| Compound | Symmetry | Case | Theory | Vacuum work function [eV] |
|---|---|---|---|---|
| trigonal AuRu2Sc3(0001) | P-3m1, trigonal | - | r2SCAN meta-GGA | 3.8 |
| hexagonal AlC3Nb4(10-12) | P63/mmc, hexagonal | - | r2SCAN meta-GGA | 3.5 |
| monoclinic BaCdRh(201) | C2/m, monoclinic | - | r2SCAN meta-GGA | 3.1 |
| tetragonal CuLa4(110) | I4/m, tetragonal | - | r2SCAN meta-GGA | 2.9 |
| Ta6CN | P-31c | (11-22) surface | r2SCAN meta-GGA | 4.6 |
| Sc3MgC4 | Immm | (101) surface | r2SCAN meta-GGA | 3.1 |
| NbRuSb half-Heusler(110) | - | - | r2SCAN+rVV10 | 4.2 |
| monoclinic P4Pa3Ru7(112) | C2/m, monoclinic | - | r2SCAN meta-GGA | 4.0 |